First-principles data

1. SnGeSeTe in R3m, No. 160, (11-20) surface, 4.2 Å film: r2SCAN meta-GGA γ$_{surf}$ 0.19 J/m^2
2. Sc2InGa2N5 in C2/m, (001) surface, 9.9 Å film: r2SCAN meta-GGA γ$_{surf}$ 1.96 J/m^2